Crystal & Symmetry & System & Method & Remark & Result & experimental value \\
\hline
monoclinic ScGa$_2$Al$_3$N$_6$ & Cm & - & DFT-PBEsol & - & E$_f$ -1.21 eV atom⁻¹ & - \\
δ-MoN & P63mc & - & rVV10 & - & DOS near E$_F$ (about ±0.4 eV) 0.402 states/eV per atom & - \\
rhombohedral La$_2$CoNiS$_6$ & R-3 & - & MACE-MPA-0 (machine-learned potential) & - & E$_f$ -1.15 eV atom⁻¹ & - \\
tetragonal Ca$_2$ScAsO$_6$ & I4/m & - & DFT-PBEsol & - & E$_f$ -2.74 eV atom⁻¹ & - \\
rhombohedral ordered Ge$_{1.5}$Si$_{1.5}$N$_4$ & R3 & ε$_{biax}$ = +1.5% in the (0001) plane & PET-OMat-S (machine-learned potential) & - & mean atomic volume 10.9 Å3/atom & - \\
WCrO6 & - & sheet & DFT-PBEsol & doubtful & EA 6.94 eV & - \\
rhombohedral CdSnP$_2$ & R3m & - & DFT-PBEsol & - & mean atomic volume 25.3 Å3/atom & - \\
rhombohedral SnBeSe$_2$ & R-3m & - & DFT-PBE & doubtful & G$_{VRH}$ 32.79 GPa; aggregate Young's modulus Y (VRH) 84.95 GPa; second-order elastic constant C$_{11}$ 99.39 GPa; second-order elastic constant C$_{12}$ 37.14 GPa; second-order elastic constant C$_{13}$ 59.63 GPa; second-order elastic constant C$_{33}$ 127.4 GPa & - \\
CsCl-type CsF & Pm-3m & - & HSE06@PBE & - & calculated energy band gap 8.23 eV & CsF (Fm-3m): band gap = 10.0 eV \\
Gd3Pt6Ga2 & Im-3m & - & PBE+U & - & E$_f$ -0.97 eV atom⁻¹ & - \\
orthorhombic Ga$_2$AlAs$_3$ & Imm2 & +1.6% uniaxial strain parallel to [010] & PET-OMat-S (machine-learned potential) & - & mean atomic volume 23.9 Å3/atom & - \\
CaCdO2 & P4/mmm & - & SCAN & - & DOS near E$_F$ (about ±0.2 eV) 0.067 states/eV per atom & - \\
orthorhombic CoNiB$_2$ & Pmn2$_1$ & - & revTPSS & - & DOS near E$_F$ (about ±0.2 eV) 0.439 states/eV per atom & - \\
MoPt & P-6m2 & -2% biaxial strain in the (0001) plane & MEAM (force field) & without LO-TO splitting & highest phonon wavenumber at q = 0 (without LO–TO splitting) 321 cm-1 & - \\
Sc3In2Ga3 & P-6m2 & +2% uniaxial strain along [0001] & CHGNet 0.3.0 (machine-learned potential) & - & mean atomic volume 21.2 Å3/atom & - \\
cubic ordered Sn$_{0.375}$Si$_{0.625}$ & P-43m & +1.2% uniaxial strain parallel to [111] & DFT-PBEsol & - & lattice parameter a 5.863 angstrom; calculated density 4.092 g/cm3; ⟨d$_{NN}$⟩ 2.472 angstrom; minimum first-shell coordination distance d$_{min}$ of Si 2.403 angstrom; maximum distance from Si to its first-shell neighbors 2.596 angstrom; mean lateral strain ε$_{lat}$ -0.233 % & - \\